Simulation summary

## Ca2PtPd(110) surface (Fm-3m, no. 225), 4.9 Å film
DFT-PBEsol results
electron work function: 3.00 eV

## Au13Cu2(100) surface (P-1, no. 2), 9.9 Å film
WC results
electron work function: 5.13 eV

## Fe2Ni(100) surface (Pnma, no. 62), 10.0 Å film
BEEF-vdW results
electron work function: 4.25 eV

## MgPt3O8 (R-3m), sheet, 1 layer
DFT-PBEsol results
electron work function: 7.50 eV

## Au6Ag5Sn, slab model of the (010) surface, about 9 Å thick ({11-20} on the underlying hexagonal axes), with Li for the outermost Ag
DFT-r2SCAN results
electron work function: 3.72 eV

## IrRh2Zn(100) surface (I4/mmm, no. 139), 7.6 Å film
r²SCAN+rVV10 results
electron work function: 5.10 eV

## Mn3Ir (Pm-3m), (111) surface, 6.2 Å film
PBEsol+SOC results
remark: doubtful
electron work function: 5.16 eV

## BaNi2Si(10-10) surface (P63/mmc, no. 194), 13.9 Å film
r²SCAN+rVV10 results
electron work function: 2.99 eV

## SrRuPb2O6(001) surface (P21/c, no. 14), 12.4 Å film
DFT-HSE06 results
electron work function: 4.13 eV

## IrCo2AgAl4 (R-3m), (11-20) surface, 4.2 Å film
DFT-HSE06 results
electron work function: 4.71 eV

## HfNbN2(110) surface (Pbcm, no. 57), 8.0 Å film
DFT-PBEsol results
electron work function: 3.60 eV

## Sc3NiC4 (Immm), (100) surface, 8.5 Å film
r²SCAN+rVV10 results
electron work function: 3.97 eV